| compound | case | method | remark | result |
|---|---|---|---|---|
| gaseous CoCl2(PH3) | name: dichloro(phosphine)cobalt | G0W0@ωB97X-D3(BJ)//ωB97X-D3(BJ) | not checked against measurements | binding energy of occupied level 19, counted from the highest, with levels of like energy grouped 14.6 eV; binding energy of occupied level 20, counted from the highest, with levels of like energy grouped 15.0 eV; binding energy of occupied level 21, counted from the highest, with levels of like energy grouped 15.1 eV; binding energy of occupied level 22, counted from the highest, with levels of like energy grouped 15.6 eV; binding energy of occupied level 23, counted from the highest, with levels of like energy grouped 15.6 eV; binding energy of occupied level 24, counted from the highest, with levels of like energy grouped 22.8 eV |
| gaseous Ir(MeCp) | name: (methylcyclopentadienyl)iridium | G0W0@ωB97X-D3(BJ)//ωB97X-D3(BJ) | not checked against measurements | binding energy of occupied level 19, counted from the highest, with levels of like energy grouped 18.2 eV; binding energy of occupied level 20, counted from the highest, with levels of like energy grouped 21.5 eV; binding energy of occupied level 21, counted from the highest, with levels of like energy grouped 22.6 eV; binding energy of occupied level 22, counted from the highest, with levels of like energy grouped 23.9 eV; binding energy of occupied level 23, counted from the highest, with levels of like energy grouped 27.0 eV |
| gaseous Rh(PF3)3 | name: tris(trifluorophosphine)rhodium | G0W0@ωB97X-D3(BJ)//ωB97X-D3(BJ) | not checked against measurements | binding energy of occupied level 19, counted from the highest, with levels of like energy grouped 22.7 eV; binding energy of occupied level 20, counted from the highest, with levels of like energy grouped 38.4 eV; binding energy of occupied level 21, counted from the highest, with levels of like energy grouped 39.9 eV |
| gaseous WOCl4(SMe2) | name: tetrachloro(dimethyl sulfide)oxotungsten | G0W0@ωB97X-D3(BJ)//ωB97X-D3(BJ) | not checked against measurements | binding energy of occupied level 19, counted from the highest, with levels of like energy grouped 20.5 eV; binding energy of occupied level 20, counted from the highest, with levels of like energy grouped 23.6 eV; binding energy of occupied level 21, counted from the highest, with levels of like energy grouped 24.7 eV; binding energy of occupied level 22, counted from the highest, with levels of like energy grouped 25.3 eV; binding energy of occupied level 23, counted from the highest, with levels of like energy grouped 25.9 eV; binding energy of occupied level 24, counted from the highest, with levels of like energy grouped 29.2 eV |